Calculated properties

Compound; System; Theory; Remark; Initial-state O 1s core-level shift (CLS) from the mean O binding energy in the defect-free film [eV]; Initial-state oxygen 1s core-electron binding energy minus that of the same atom without the defect [eV]
InGaZnO4 (amorphous); "O atom (bonded to 2 Ga and 2 Zn; 3.49 Å from the defect) at an O vacancy (charge +2; the missing O was bonded to 1 Ga and 2 Zn; nearest metals Zn at 2.6 Å, Zn at 2.8 Å, Zn at 2.9 Å, Ga at 2.9 Å and Ga at 3.5 Å)"; r²SCAN; "not checked against measurements; a learned potential made the glass; without the cell's charged background, about 0.2 eV higher per unit of positive charge; with the core hole its sign may differ"; 0.93; 0.32